DFT results

r2SCAN+U run on Ba1 Cr2 Fe1 O8 in C2/m, #12 finished: net spin moment = 0.33 μ_B/atom
r2SCAN+U run on Hf1 O6 Ra2 U1 in Fm-3m, #225 finished: net spin moment = 0.00 μ_B/atom
r2SCAN run on Au1 Ga1 V1 in P4/nmm, #129 finished: net spin moment = 0.00 μ_B/atom
r2SCAN run on C1 Sb2 Ti4 in I4/mmm, #139 finished: net spin moment = 0.00 μ_B/atom
r2SCAN run on ordered Mg0.5Zn0.5Ni in Fm-3m, #225 finished: net spin moment = 0.09 μ_B/atom
r2SCAN+rVV10 run on K2 Li1 Te4 U1 in P2/m, #10 finished: net spin moment = 0.00 μ_B/atom
r2SCAN run on Ca1 Co2 Sn2 in C2/m, #12 finished: net spin moment = 0.00 μ_B/atom
r2SCAN run on Ga1 Pu3 S6 in Cmc2_1, #36 finished: net spin moment = 1.50 μ_B/atom
r2SCAN run on Ir1 Na1 O6 Sr3 in R-3c, #167 finished: net spin moment = 0.00 μ_B/atom
r2SCAN+rVV10 run on Ba1 Na2 S7 U2 in I4/mmm, #139 finished: net spin moment = 0.00 μ_B/atom
r2SCAN+U run on Bi2 Ga1 Ni1 O6 in R3, #146 finished: net spin moment = 0.00 μ_B/atom
r2SCAN run on Cl1 Cu1 H2 K1 O6 Se2 in P2/c, #13 finished: net spin moment = 0.00 μ_B/atom
r2SCAN run on Ba7 F34 Sc7 in C2/m, #12 finished: net spin moment = 0.02 μ_B/atom
r2SCAN+U run on Mo2 Ni1 O8 Pb1 in P-3m1, #164 finished: net spin moment = 0.17 μ_B/atom
r2SCAN+U+rVV10 run on Cl5 Cs3 Fe1 in I4/mcm, #140 finished: net spin moment = 0.44 μ_B/atom
r2SCAN+rVV10 run on Ce3 S8 Tl4 Y1 in R-3m, #166 finished: net spin moment = 0.19 μ_B/atom
r2SCAN+rVV10 run on Pu1 Rb3 S8 Y3 in R-3m, #166 finished: net spin moment = 0.27 μ_B/atom
r2SCAN run on Al5 Co6 Ti1 in Cmmm, #65 finished: net spin moment = 0.00 μ_B/atom
r2SCAN run on Al2 Sc4 Zr1 in R-3m, #166 finished: net spin moment = 0.00 μ_B/atom
r2SCAN run on Fe1 Ru4 Ti3 in P4/mmm, #123 finished: net spin moment = 0.55 μ_B/atom
r2SCAN run on Fe3 Mo1 V4 in Pmmm, #47 finished: net spin moment = 0.28 μ_B/atom
r2SCAN+rVV10 run on Ba1 Mg1 Rh1 Sr1 in R3m, #160 finished: net spin moment = 0.14 μ_B/atom
r2SCAN+U run on Cu1 F6 Sr2 in I4/mmm, #139 finished: net spin moment = 0.00 μ_B/atom
r2SCAN run on Bi2 Fe1 Sc3 Zr3 in P-62m, #189 finished: net spin moment = 0.13 μ_B/atom
r2SCAN run on Co1 Cr3 Pd12 in P4/mmm, #123 finished: net spin moment = 0.00 μ_B/atom
r2SCAN run on Al1 Fe4 La1 in Cmmm, #65 finished: net spin moment = 0.00 μ_B/atom
r2SCAN run on B2 Fe5 Ni3 Y2 in P6mm, #183 finished: net spin moment = 0.00 μ_B/atom
r2SCAN run on N2 Sc4 Sn1 Zn1 in P-6m2, #187 finished: net spin moment = 0.00 μ_B/atom
r2SCAN+rVV10 run on Ga1 Te4 Ti2 in C2/m, #12 finished: net spin moment = 0.00 μ_B/atom
r2SCAN run on Ni8Ir in I4/mmm finished: net spin moment = 0.80 μ_B/atom
r2SCAN run on Mg4FeRh5 in P4/mmm finished: net spin moment = 0.46 μ_B/atom
r2SCAN run on Cu3 Ni2 in R-3m, #166 finished: net spin moment = 0.14 μ_B/atom